formula & case & theory & Bader net atomic charge on the reacting Ga atom, transition state [e] & Bader net atomic charge on the reacting C atom, transition state [e] & Bader net atomic charge on the reacting N atom, transition state [e] & Bader net atomic charge on the reacting H atom, transition state [e] \\
\hline
otherwise clean GaN(10-10), with one Al atom in the nearest like top site that isn't bonded to the site & reaction NH3(g) + CH3* → NH2* + CH4(g) (exchange with a surface group; the molecule's H atom bonds to the surface group's C atom, and the rest of the molecule stays on the surface) at a surface Ga atom, a neighbouring N bears H, 1.32 nm² cell & r2SCAN+rVV10 & 1.66 & -0.40 & -1.46 & 0.32 \\